formula  symmetry  functional  remark  result
HfCuLa₃S₇  #173  DFT (r2SCAN)  doubtful: it relaxed to a cell whose proportions differ from the given one's by over 8%  K_0 56 GPa
Y4GeSe3  P2/c  SevenNet-0 (machine-learned potential)  -  atomic volume 24.6 Å³/atom
Bi₂SrS₄  #166  DFT (LDA)  -  minimum optical phonon frequency ω_min at the Γ point (imaginary modes negative) 37.09 cm^-1
Al₂Fe₂Y  #139  DFT (PBEsol)  -  c13 88.72 GPa; c33 159.7 GPa; c44 60.61 GPa; maximum local spin moment 0.687 μ_B; Hill-averaged Poisson ratio 0.323; v_L (polycrystal) 5.664 km s⁻¹